Computed values

| Compound | Space group | Case | Theory | Remark | Result |
|---|---|---|---|---|---|
| cubic potassium hexahydridosilicate | Fm-3m | reaction: emptying_H2 | the RPA on a reaction (on r2SCAN's orbitals, with some energies from r2SCAN) | with the correction of another form of a product | mean ΔE_RPA for complete H2 loss 0.63 eV per molecule |
| Be26Si3P16 | C222 | - | HSE06 | - | computed bandgap energy 0.75 eV |
| Ca4TiO5 | C2/m | - | r2SCAN | - | ρ 3.45 g/cm³; energy relative to competing phases 51 meV per atom; cohesive energy 5.81 eV/atom; total DOS at the Fermi energy 0.09 per eV per atom |
| ZrO(NO2)2 | P2_1/m | - | r2SCAN+rVV10 | - | volume per atom 14.1 A^3/atom |